Calculated properties

Task: estimate the r2SCAN result for Os on Hf's site at the I2 stacking fault on (0001) in Hf (space group P63/mmc) (remark: this method missed its lab check; a lower structure may be missing).
Answer: change in the fault energy per 1% of sites (estimated for a dilute random solution) -7.9 mJ/m²